compound, symmetry, functional, wavenumber of the lowest-lying optical phonon at the Brillouin zone centre (negative if imaginary) [cm⁻¹]
HfZrMo4, No. 216, r2SCAN, 140.6
Cd2ZrO4, Imma, SevenNet-0 (machine-learned potential), 50.83